Computed values

When KLi$_2$BP$_2$ [I4/mmm] is calculated with r2SCANh, the calculated minimum vertical band gap is 2.470 eV.
We ran HSE06+D3 on AlCl3 [R-3, No. 148] (at 4.5 GPa) and found that its calculated minimum vertical band gap is 6.991 eV.
We ran SCAN0 on SrCuBiTe$_3$ [P2$_1$/m] (on the lattice of BaCuBiTe3) and found that its calculated minimum vertical band gap is 1.957 eV.
When Al2Se5 [I4/m] is calculated with HISS, the calculated minimum vertical band gap is 2.833 eV.
When BiN$_2$F$_5$ [Immm] is calculated with r2SCAN+D3(BJ), the calculated minimum vertical band gap is 3.183 eV.
When KLiCu$_2$Br$_4$ [I222] is calculated with EV93, the calculated minimum vertical band gap is 2.969 eV.
We ran HISS+SOC on BeCd$_3$S$_2$Te$_2$ [Fmm2] and found that its calculated minimum vertical band gap is 1.798 eV.
We ran r2SCAN0 on HfPbO$_4$ [P$\bar{4}$2$_1$m] and found that its calculated minimum vertical band gap is 3.463 eV.